First-principles data

Crystal & Space group & Functional & Result \\
\hline
TlSbO4 & Cmmm & r²SCAN & occupation n_6s per Tl atom 0.7; barycentre of the filled part of the Tl 6s band referenced to the valence band edge Ev -5.38 eV; occupation n_6p per Tl atom 0.7; barycentre of the filled part of the Tl 6p band referenced to the valence band edge Ev -3.22 eV; occupation n_5s per Sb atom 0.7; barycentre of the filled part of the Sb 5s band referenced to the valence band edge Ev -8.06 eV \\
Zr5CP3 & P63/mcm & r²SCAN & L* (CIELAB colour) 78; a* (CIELAB colour) -1; CIELAB b* 6; C*ab 6 \\
Ac2O4 & C2/m & r²SCAN & principal EFG component Vzz at the Ac site 12.9 ×10²¹ V/m²; electric field gradient asymmetry η at the actinium nucleus 0.26 \\
Sc2O5Se & P21/c & r2SCAN with spin–orbit coupling & spin splitting of the valence band 0.00 meV; valence-band spin-splitting strength αv 0.00 eV Å; SOC-induced conduction-band spin splitting 0.00 meV; conduction-band spin-splitting coefficient α 0.00 eV Å \\
Ir9Sc2Sr & R-3m & r²SCAN & occupation n_3d per Sc atom 1.8; band center ε_3d − EF of occupied Sc states -2.45 eV; occupation n_5d per Ir atom 8.0; band center ε_5d − EF of occupied Ir states -3.22 eV \\
PuBa5N4H2 & Amm2 & r²SCAN & enthalpy of formation -0.82 eV/atom \\
Pd2IrZr3 & Cmmm & r²SCAN & reflectance at a wavelength of 450 nm 41 %; reflectance at a wavelength of 550 nm 49 %; reflectance at a wavelength of 633 nm 59 %; reflectance at a wavelength of 650 nm 61 % \\
Au2RbAs & Cmcm & r2SCAN+rVV10 & m*h,a 0.45 mₑ; mh* along c 0.56 mₑ; b-axis hole mass mh,b 3.4 mₑ \\
BiPbTlS3 & P21/m & r2SCAN+rVV10 & occupation n_6s per Bi atom 2.0; barycentre of the filled part of the Bi 6s band referenced to the valence band edge Ev -10.31 eV; occupation n_6p per Bi atom 2.1; occupation n_3p per S atom 4.7; barycentre of the filled part of the S 3p band referenced to the valence band edge Ev -2.61 eV \\
AlZn2Sr5 & I4/mcm & r²SCAN & minimum Zn–Zn interatomic distance 2.43 Å; minimum Sr–Zn interatomic distance 3.39 Å; minimum Sr–Al interatomic distance 3.51 Å \\
Ni2Ti3Zr2 & C2/m & r²SCAN & bulk modulus B 129 GPa \\
EuSr3Cl8 & I4/mmm & r2SCAN+rVV10 & saturation magnetization 0.24 T \\